monoclinic Ge$_{3}$S$_{8}$Si (C2, No. 5), neutral S vacancy (site 3 of 4), 24-atom cell, μ$_{i}$ = μ$_{i}$(pure element); optB86b-vdW (remark: doubtful: it includes the strain energy of another functional's geometry); energy of formation: 1.94 eV
rhombohedral C$_{4}$NbZr$_{3}$ (R$\bar{3}$m, No. 166), neutral C vacancy (next to 6 Zr), 32-atom cell, μ$_{i}$ = μ$_{i}$(pure element); GGA-PBEsol (remark: doubtful: it includes the strain energy of another functional's geometry); energy of formation: 1.26 eV
hexagonal B$_{2}$Ru$_{3}$Th (P6/mmm, No. 191), neutral Ru vacancy, 36-atom cell, μ$_{i}$ = μ$_{i}$(pure element); GGA-PBEsol; energy of formation: 2.57 eV
tetragonal GeSiW (I4mm, No. 107), neutral Si vacancy, 27-atom cell, μ$_{i}$ = μ$_{i}$(pure element); GGA-PBEsol; energy of formation: 2.06 eV
cubic KSF, neutral interstitial H atom, 36-atom cell, μ$_{i}$ = μ$_{i}$(pure element); r²SCAN (remark: doubtful: it includes the strain energy of another functional's geometry); energy of formation: 2.50 eV
alpha-elemental boron (R$\bar{3}$m, No. 166), neutral B interstitial, 48-atom cell, μ$_{i}$ = μ$_{i}$(pure element); MS2 (remark: doubtful: it includes the strain energy of another functional's geometry); energy of formation: 5.70 eV
LaCI, neutral I vacancy in a sheet, 24-atom cell, from the pure elements; GGA-PBEsol; energy of formation: 2.76 eV
monoclinic Pb$_{8}$SSe$_{3}$Te$_{4}$ (C2/m, No. 12), neutral S-on-Se antisite (site 1 of 2), 32-atom cell, μ$_{i}$ = μ$_{i}$(pure element); GGA-PBEsol; energy of formation: 0.02 eV